| compound | space group | system | method | result |
|---|---|---|---|---|
| ScPd2In2 | P-3m1 | (0001) surface, 10.9 Å film | MS-PBEl | work function 3.99 eV |
| TaAu5 | Amm2 | (010) surface, 4.2 Å film | r²SCAN | N(E) within ~0.2 eV of E$_F$ 0.505 states/eV per atom |